First-principles data

Within HSE06, the Zr 3d5/2 core level of ZrSnTe [P4/nmm] is found to have a binding energy with respect to E_F of 179.27 eV.
Within r2SCAN, the O 1s core level of orthorhombic NbSrO3 [Pnma] (reference: IrO2, in space group 136) is found to have a binding energy with respect to E_F of 531.09 eV, a XPS binding energy shift of 1.09 eV, a ΔBE (initial-state contribution) of 0.50 eV and a screening contribution to the core-level shift of 0.59 eV.
Within r2SCAN, the Cu 2p core level of spinel Rh2CuSe4 (reference: copper, in space group 225) is found to have a binding energy with respect to E_F of 932.26 eV, a XPS binding energy shift of -0.44 eV, a ΔBE (initial-state contribution) of -0.45 eV and a screening contribution to the core-level shift of 0.01 eV.
The V 2p core level of rhombohedral Rh2V3Nb3 [R32] (reference: vanadium, in space group 229) was studied in r2SCAN, where its binding energy with respect to E_F equals 512.74 eV, its XPS binding energy shift equals 0.64 eV, its ΔBE (initial-state contribution) equals 0.66 eV and its screening contribution to the core-level shift equals -0.02 eV.
The Ge 3d5/2 core level of C54 titanium digermanide [Fddd] was studied in HSE06, where its binding energy with respect to E_F equals 28.64 eV.
The V 2p core level of B2 FeV (reference: vanadium, in space group 229) was studied in r2SCAN, where its binding energy with respect to E_F equals 512.72 eV, its XPS binding energy shift equals 0.62 eV, its ΔBE (initial-state contribution) equals 0.73 eV and its screening contribution to the core-level shift equals -0.11 eV.
The In 3d5/2 core level of AuIn2 [Fm-3m] was studied in HSE06, where its binding energy with respect to E_F equals 441.63 eV.
The Ta 4f core level of orthorhombic NiTaGe [Pnma] (reference: tantalum, in space group 229) was studied in r2SCAN, where its binding energy with respect to E_F equals 22.99 eV, its XPS binding energy shift equals 1.39 eV, its ΔBE (initial-state contribution) equals 1.42 eV and its screening contribution to the core-level shift equals -0.03 eV.
Within r2SCAN, the Co 2p core level of Co2Al9 [P21/c] (reference: CoTe2, in space group 164) is found to have a binding energy with respect to E_F of 778.48 eV, a XPS binding energy shift of 0.42 eV, a ΔBE (initial-state contribution) of 0.37 eV and a screening contribution to the core-level shift of 0.05 eV.
The S 2p core level of tetragonal V3S [I-42m] (reference: 2H-TaS2, in space group 194) was studied in r2SCAN, where its binding energy with respect to E_F equals 163.81 eV, its XPS binding energy shift equals 3.00 eV, its ΔBE (initial-state contribution) equals 2.78 eV and its screening contribution to the core-level shift equals 0.22 eV.
Within r2SCAN, the Ti 2p core level of tetragonal Ti5Se4 [I4/m] (reference: titanium, in space group 194) is found to have a binding energy with respect to E_F of 453.49 eV, a XPS binding energy shift of -0.31 eV, a ΔBE (initial-state contribution) of 0.01 eV and a screening contribution to the core-level shift of -0.31 eV.
Within r2SCAN, the N 1s core level of Ti3VN4 [Pm-3m] (reference: TiN, in space group 225) is found to have a binding energy with respect to E_F of 397.10 eV, a XPS binding energy shift of -0.07 eV, a ΔBE (initial-state contribution) of -0.09 eV and a screening contribution to the core-level shift of 0.02 eV.